First-principles data

HSE06 run on polar orthorhombic HfO2 (Pca21, orthorhombic), pair made of a zirconium atom occupying a hafnium lattice site and a titanium atom occupying a hafnium lattice site, charge -1, spin 1/2, about C1 symmetry, nucleus: O with 1 Ti at 2.03 Å, 1 Hf at 2.11 Å and 1 Zr at 2.11 Å, 2.03 Å from the atom with the most spin (remark: the electron may be partly the host's own) finished: isotropic ¹⁷O hyperfine coupling a = 3.81 MHz, axial ¹⁷O hyperfine coupling b (A∥ = a + 2b) = -1.64 MHz, quadrupole coupling eQVzz/h of ¹⁷O = 1.92 MHz, field-gradient asymmetry η = 0.46, net spin on the atom (in its Voronoi cell) = 0.011 electrons, net s spin on the atom (in its PAW sphere) = -0.001 electrons